DFT results

r2SCAN run on a-InGaZnO4, Zn atom (bonded to 4 O; 3.84 Å from the defect) at an O vacancy holding one H (charge -1; as H on metal; the missing O was bonded to 1 Ga and 3 Zn; nearest metals Zn at 1.8 Å, Zn at 1.9 Å, Zn at 2.0 Å, Ga at 3.0 Å and In at 3.3 Å) (remark: such values missed their lab check; a learned potential made the glass; it may ionize in a larger cell; metals trap two of the electrons, and in HSE06 such forms are almost never as stable as charge +1) finished: ⁶⁷Zn NMR quadrupolar coupling parameter C_Q = -16.5 MHz, η_Q = 0.48